1. hydrogen interstitial in the subsurface region of Mo3Si(110) (Si-terminated), 7 H* per cell, areal density 10.3 nm⁻², weakest-binding one moved to its minimum-energy site in the first 2.15 Å under the surface, other H* staying adsorbed: rev-vdW-DF2 largest displacement of a host atom (in the cell, from all its H atoms together) 0.28 Å, strain energy of the host lattice (in the cell, from all its H atoms together) 0.90 eV
2. O absorbed interstitially just under the (110) surface of W, 6 O adatoms per cell (10.5 nm⁻²), the most weakly bound one moved to its preferred site between 2.15 and 4.3 Å deep while the rest remain adsorbed: rev-vdW-DF2 largest displacement of a host atom (in the cell, from all its O atoms together) 0.34 Å, strain energy of the host lattice (in the cell, from all its O atoms together) 1.92 eV
3. subsurface interstitial N under the Si-terminated TaSi2(10-12) surface, the most weakly bound atom of an adsorbed layer of 9.8 N atoms/nm² (10 per cell), with the others left on the surface, most stable site up to 2.15 Å deep: rev-vdW-DF2 (remark: the layer reconstructs the surface, and other reconstructions may be lower; metastable, as a structure with a displaced host atom lies lower) largest displacement of a host atom (in the cell, from all its N atoms together) 1.44 Å, strain energy of the host lattice (in the cell, from all its N atoms together) 8.13 eV
4. subsurface interstitial B under the Si-terminated MnP-type RhSi(011) surface, lattice setting b < a < c, 1.3 × 10¹⁴ B atoms/cm², most stable site at depth ≤ 2.15 Å: rev-vdW-DF2 (remark: metastable, as a structure with a displaced host atom lies lower) largest displacement of a host atom 0.29 Å, strain energy of the host lattice 0.70 eV
5. surface-bound O atom on a slab of CoSi2(110) with Co and Si in the top layer, 8 O adatoms per cell (9.9 nm⁻²), the most weakly bound one in its preferred site while the rest remain adsorbed: rev-vdW-DF2 largest displacement of a host atom (in the cell, from all its O atoms together) 0.81 Å, strain energy of the host lattice (in the cell, from all its O atoms together) 4.61 eV
6. transition state for B diffusion into Si-terminated PtSi(011), axis setting b < a < c, 1.3 B atoms nm⁻², between the lowest minima in the 0–2.37 Å and 2.37–4.73 Å depth windows: rev-vdW-DF2 largest displacement of a host atom 0.72 Å, strain energy of the host lattice 2.16 eV
7. TS geometry for migration of atomic nitrogen into the RuAl(110) surface terminated by both Al and Ru, N adlayer at 5.3 atoms nm⁻², 4 per cell, its weakest-bound atom between the most stable site no deeper than 2.15 Å and the most stable site 2.15–4.3 Å deep, other adatoms left on the surface: rev-vdW-DF2 largest displacement of a host atom (in the cell, from all its N atoms together) 0.34 Å, strain energy of the host lattice (in the cell, from all its N atoms together) 2.10 eV
8. H absorbed interstitially just under the (111) surface of Pt, 5 H adatoms per cell (10.6 nm⁻²), the most weakly bound one moved to its preferred site between 2.15 and 4.3 Å deep while the rest remain adsorbed: rev-vdW-DF2 largest displacement of a host atom (in the cell, from all its H atoms together) 0.15 Å, strain energy of the host lattice (in the cell, from all its H atoms together) 0.43 eV
9. transition state for diffusion of F into the Ru/Si-terminated CsCl-type RuSi(110) surface, fluorine coverage 1.4 nm⁻², connecting the most favorable sites on the surface and at most 2.15 Å beneath it: rev-vdW-DF2 (remark: the saddle leads to a state with a displaced host atom) largest displacement of a host atom 1.32 Å, strain energy of the host lattice 3.75 eV
10. N absorbed interstitially just under the (111) surface of Cu, 3 N adatoms per cell (5.9 nm⁻²), the most weakly bound one moved to its preferred site between 2.15 and 4.3 Å deep while the rest remain adsorbed: rev-vdW-DF2 (remark: this atom moved to a lower site on the surface, so it may no longer be the most weakly bound; a whole plane shifted sideways, so it may depend on the slab's size) largest displacement of a host atom (in the cell, from all its N atoms together) 1.47 Å, strain energy of the host lattice (in the cell, from all its N atoms together) 2.39 eV
11. the transition state for diffusion of O into the Al-terminated NiAl(100) surface, the most weakly bound atom of an adsorbed layer of 10.6 O atoms/nm² (7 per cell), with the others left on the surface, between its most stable site up to 2.15 Å deep and that 2.15 to 4.3 Å deep: rev-vdW-DF2 (remark: the layer reconstructs the surface, and other reconstructions may be lower; a whole plane shifted sideways, so it may depend on the slab's size; the saddle leads to a state with a displaced host atom) largest displacement of a host atom (in the cell, from all its O atoms together) 2.00 Å, strain energy of the host lattice (in the cell, from all its O atoms together) 4.20 eV
12. N absorbed interstitially just under the (0001) surface of Ti, N: 1.9 at./nm², strongest-binding site ≤ 2.15 Å deep: rev-vdW-DF2 (remark: magnetic, but relaxed without spin) largest displacement of a host atom 0.19 Å, strain energy of the host lattice 0.18 eV
13. N in-diffusion saddle point at the (10-10)-oriented Ru surface, 3 N adatoms per cell (4.3 per nm²), the least tightly bound one between its lowest-energy adsorbed and absorbed (up to 2.15 Å deep) states, the rest staying on the surface: rev-vdW-DF2 largest displacement of a host atom (in the cell, from all its N atoms together) 0.87 Å, strain energy of the host lattice (in the cell, from all its N atoms together) 2.17 eV
14. Cl in a subsurface interstitial site below the Al-terminated (110) face of TiAl in the γ phase, indices of the four-atom cell, 1.5 Cl atoms/nm², most stable site 2.15 to 5 Å deep: rev-vdW-DF2 (remark: metastable, as a structure with a displaced host atom lies lower) largest displacement of a host atom 0.81 Å, strain energy of the host lattice 2.82 eV
15. H adsorbed on Pd(111), 6 H adatoms per cell (10.1 nm⁻²), the most weakly bound one in its preferred site while the rest remain adsorbed: rev-vdW-DF2 largest displacement of a host atom (in the cell, from all its H atoms together) 0.06 Å, strain energy of the host lattice (in the cell, from all its H atoms together) 0.06 eV
16. subsurface N_i at the Si-terminated hexagonal MoSi2(10-11) surface, 7 N adatoms per cell (9.8 nm⁻²), the most weakly bound one moved to its preferred site between 2.15 and 4.3 Å deep while the rest remain adsorbed: rev-vdW-DF2 (remark: the layer reconstructs the surface, and other reconstructions may be lower; a whole plane shifted sideways, so it may depend on the slab's size) largest displacement of a host atom (in the cell, from all its N atoms together) 1.59 Å, strain energy of the host lattice (in the cell, from all its N atoms together) 6.67 eV